| Crystal | Symmetry | Case | Method | Remark | Result |
|---|---|---|---|---|---|
| body-centered tetragonal indium metal | - | (111) surface orientation, in-plane transport direction orthogonal to [11̄0], no grain boundaries, purely diffuse surface scattering | r2SCAN + a Boltzmann size-effect model | not checked against measurements | line resistivity at 295 K (5 nm CD, aspect ratio 1) 25.3 μΩ-cm; line resistivity at 295 K (10 nm CD, aspect ratio 1) 17.3 μΩ-cm; line resistivity at 295 K (20 nm CD, aspect ratio 1) 13.5 μΩ-cm |
| AlB2-type NbB2 | P6/mmm | (0001) top surface, current in that plane and perpendicular to [11-20], single crystal with fully diffuse surfaces | r2SCAN + a Boltzmann size-effect model | not checked against measurements; its bulk resistivity comes from a calculation that missed its lab check | line resistivity at 295 K (5 nm CD, aspect ratio 1) 22.2 μΩ-cm; line resistivity at 295 K (10 nm CD, aspect ratio 1) 15.9 μΩ-cm; line resistivity at 295 K (20 nm CD, aspect ratio 1) 12.7 μΩ-cm |
| MgCu2-type Al₂La | - | Fuchs–Sondheimer p = 0, no grain-boundary scattering, averaged over orientations | r2SCAN + a Boltzmann size-effect model | not checked against measurements; its bulk resistivity comes from a calculation that missed its lab check | line resistivity at 295 K (5 nm CD, aspect ratio 1) 84.5 μΩ-cm; line resistivity at 295 K (10 nm CD, aspect ratio 1) 67.5 μΩ-cm; line resistivity at 295 K (20 nm CD, aspect ratio 1) 59.1 μΩ-cm; line resistivity at 295 K (50 nm CD, aspect ratio 1) 54.4 μΩ-cm |
| Pt₂Al₃ | P3̄m1 | Fuchs–Sondheimer p = 0, no grain-boundary scattering, averaged over orientations | r2SCAN + a Boltzmann size-effect model | not checked against measurements; its bulk resistivity comes from a calculation that missed its lab check | line resistivity at 295 K (5 nm CD, aspect ratio 1) 44.8 μΩ-cm; line resistivity at 295 K (10 nm CD, aspect ratio 1) 25.8 μΩ-cm; line resistivity at 295 K (20 nm CD, aspect ratio 1) 16.1 μΩ-cm; line resistivity at 295 K (50 nm CD, aspect ratio 1) 10.1 μΩ-cm |
| NiCuSb₂ | P3̄m1 | (101̄0) surface orientation, [1̄21̄0] transport direction, no grain boundaries, purely diffuse surface scattering | r2SCAN + a Boltzmann size-effect model | not checked against measurements; its bulk resistivity comes from a calculation that missed its lab check | line resistivity at 295 K (5 nm CD, aspect ratio 1) 28.0 μΩ-cm; line resistivity at 295 K (10 nm CD, aspect ratio 1) 17.9 μΩ-cm; line resistivity at 295 K (20 nm CD, aspect ratio 1) 12.8 μΩ-cm |
| Ni₃Sn | Pmmn | orientation-averaged, single crystal, fully diffuse surfaces, a < b | RPBE + a Boltzmann size-effect model | not checked against measurements; its bulk resistivity comes from a calculation that missed its lab check | line resistivity at 295 K (5 nm CD, aspect ratio 1) 30.6 μΩ-cm; line resistivity at 295 K (10 nm CD, aspect ratio 1) 19.7 μΩ-cm; line resistivity at 295 K (20 nm CD, aspect ratio 1) 14.2 μΩ-cm; line resistivity at 295 K (50 nm CD, aspect ratio 1) 11.0 μΩ-cm |
| ScCu₂ | I4/mmm | (111) surface orientation, in-plane transport direction orthogonal to [11̄0], no grain boundaries, purely diffuse surface scattering | r2SCAN + a Boltzmann size-effect model | not checked against measurements; its bulk resistivity comes from a calculation that missed its lab check | line resistivity at 295 K (5 nm CD, aspect ratio 1) 46.7 μΩ-cm; line resistivity at 295 K (10 nm CD, aspect ratio 1) 30.5 μΩ-cm; line resistivity at 295 K (20 nm CD, aspect ratio 1) 22.2 μΩ-cm |
| L10 PdZn | P4/mmm | (001) surface orientation, in-plane transport direction orthogonal to [100], no grain boundaries, purely diffuse surface scattering | r2SCAN + a Boltzmann size-effect model | not checked against measurements; its bulk resistivity comes from a calculation that missed its lab check | line resistivity at 295 K (5 nm CD, aspect ratio 1) 46.9 μΩ-cm; line resistivity at 295 K (10 nm CD, aspect ratio 1) 26.1 μΩ-cm; line resistivity at 295 K (20 nm CD, aspect ratio 1) 15.4 μΩ-cm |
| CaAg₂Ge₂ | I4/mmm | (100) surface orientation, [010] transport direction, no grain boundaries, purely diffuse surface scattering | r2SCAN + a Boltzmann size-effect model | not checked against measurements; its bulk resistivity comes from a calculation that missed its lab check | line resistivity at 295 K (5 nm CD, aspect ratio 1) 50.5 μΩ-cm; line resistivity at 295 K (10 nm CD, aspect ratio 1) 31.9 μΩ-cm; line resistivity at 295 K (20 nm CD, aspect ratio 1) 22.5 μΩ-cm |
| Pd₂Be | I4/mmm | (110) surface orientation, in-plane transport direction orthogonal to [11̄0], no grain boundaries, purely diffuse surface scattering | r2SCAN + a Boltzmann size-effect model | not checked against measurements; its bulk resistivity comes from a calculation that missed its lab check | line resistivity at 295 K (5 nm CD, aspect ratio 1) 27.9 μΩ-cm; line resistivity at 295 K (10 nm CD, aspect ratio 1) 16.1 μΩ-cm; line resistivity at 295 K (20 nm CD, aspect ratio 1) 10.2 μΩ-cm |
| RuSb | Pnma | (001) surface orientation, [010] transport direction, no grain boundaries, purely diffuse surface scattering | r2SCAN + a Boltzmann size-effect model | not checked against measurements; its bulk resistivity comes from a calculation that missed its lab check | line resistivity at 295 K (5 nm CD, aspect ratio 1) 47.1 μΩ-cm; line resistivity at 295 K (10 nm CD, aspect ratio 1) 41.1 μΩ-cm; line resistivity at 295 K (20 nm CD, aspect ratio 1) 38.2 μΩ-cm |
| beta-MgPd₃ | Pm3̄m | (111) surface orientation, [101̄] transport direction, no grain boundaries, purely diffuse surface scattering | r2SCAN + a Boltzmann size-effect model | not checked against measurements; its bulk resistivity comes from a calculation that missed its lab check | line resistivity at 295 K (5 nm CD, aspect ratio 1) 27.1 μΩ-cm; line resistivity at 295 K (10 nm CD, aspect ratio 1) 18.1 μΩ-cm; line resistivity at 295 K (20 nm CD, aspect ratio 1) 13.2 μΩ-cm |